Task: estimate the PBE+D3(BJ) result for an isolated sheet of nickel(II) bromide (NiBr$_{2}$) [R$\bar{3}$m] (2-layer).
Answer: mean distance to the nearest neighbour 2.531 Å, height between the outermost atoms 8.924 Å and mean spacing of the layers 6.099 Å

Q: What does DFT (PBE) give for the (110) surface of HfSiO4 [I41/amd] (7.0 Å film)?
A: The mean distance to the nearest neighbour is 1.731 Å, the distance between the film's outermost nuclei is 6.583 Å and the shortest distance between two atoms is 1.636 Å.